Computed values

Formula	Case	Method	Total nitrogen spin population [electrons]	Total rhodium spin population [electrons]	Total silicon spin population [electrons]
β-Si3N4	Rh interstitial defect, 0 charge state, S = 1/2, symmetry close to C1	DFT-HSE06	0.13	0.88	-0.01